DFT results

Crystal; System; Theory; Remark; Isotropic hyperfine parameter a for ²⁷Al [MHz]; Axial part b of the aluminum-27 hyperfine interaction (A∥ = A_iso + 2b) [MHz]
2H-aluminum nitride; titanium on the aluminum site complexed with silicon on the aluminum site, charge 0, spin 1, about C1 symmetry, nucleus: Al with 4 N at 1.83 to 1.91 Å, 3.14 Å from the atom with the most spin; HSE06; the isotropic part lacks core polarization; 7.14; 0.65